compound	symmetry	theory	result
BeCMg	P4/nmm	hybrid DFT (HSE06)	calculated least direct gap 2.62 eV
B₄N₂O₃	Cmcm	hybrid DFT (HSE06)	calculated least direct gap 6.45 eV
Al₃LiMgO₂₄Si₉	R3	hybrid DFT (HSE06)	calculated least direct gap 6.06 eV
SrCaTeSe	Pmmn	hybrid DFT (HSE06)	calculated least direct gap 2.37 eV; calculated band gap with spin-orbit coupling 2.18 eV